CuPtCl4 in C2/c by r2SCAN+rVV10 shifted to the HSE06 gap → computed absorption threshold measured from the band-gap energy 0.03 eV, threshold energy for direct absorption of 10 per micrometer 1.77 eV, optical absorption coefficient for vertical transitions at a wavelength of 589 nm 19 per μm, ideal solar cell efficiency η (thickness L = 0.5 μm, direct absorption) 28.8 %
YCu3Pt4O12 in Im-3, cubic by r2SCAN → ⟨μ_spin(Cu)⟩ including induced moments 0.72 Bohr magnetons
Au2Zn2Sn in I4/mmm, tetragonal by r2SCAN → B0 94 GPa
Cs3RbNa2Bi2 in P3m1 by HSE06 → computed minimum vertical gap between the valence and conduction bands 0.54 eV, computed band gap in the presence of spin-orbit coupling 0.00 eV
Ca2TaMoO6 in P21/m by r2SCAN+U → magnitude of the Mo spin magnetic moment with spin-orbit coupling 1.61 Bohr magnetons
Mg4AgAu in C2/m by r2SCAN → plasma energy 6.89 eV, RMS Fermi velocity 11.4 ×10⁵ m/s, ρλ 12.4 ×10⁻¹⁶ Ω m², lowest free-carrier plasma energy 5.88 eV, ħω_p (max) 7.52 eV, electrical resistivity times electron mean free path (ρ·λ) for transport along the best axis 10.7 ×10⁻¹⁶ Ω m²
LaAgCu2F8 in I-4, tetragonal by r2SCAN → d(log moment)/d(log volume) -0.14, B 38.2 GPa
SrY2Ag2Al7 in R-3m, rhombohedral by r2SCAN → electron occupation of the 4d subshell per yttrium atom 2.2, Y 4d-band center vs. EF (occupied states) -1.79 eV, electron occupation of the 4d subshell per silver atom 9.8, Ag 4d-band center vs. EF (occupied states) -5.61 eV, electron occupation of the 3p subshell per aluminum atom 2.4, Al 3p-band center vs. EF (occupied states) -3.03 eV